We ran rev-vdW-DF2 on the reaction Ru(CO)5* → Ru(CO)4* + CO* on Al-terminated RuAl(100) precovered with 14.9 Al per nm² (1.61 nm² cell) (remark: the surface itself rearranges; the layer is metastable; further bonds break past the saddle) and found that its r(Ru···C) of the scissile bond in the transition structure is 2.83 Å, its imaginary frequency of the transition state (magnitude, rigid slab) is 49 cm⁻¹, its transition-state net Bader charge of the adsorbate is -6.91 e and its zero-point energy correction to the forward activation energy is -0.02 eV.
When the reaction Ru(EtCp)(dmpd)* → Ru(EtCp)* + dmpd* on Ru(10-15) (dmpd: 2,4-dimethylpentadienyl) is calculated with rev-vdW-DF2, the r(Ru···C) of the scissile bond in the transition structure is 2.94 Å, the imaginary frequency of the transition state (magnitude, rigid slab) is 56 cm⁻¹ and the zero-point energy correction to the forward activation energy is 0.00 eV.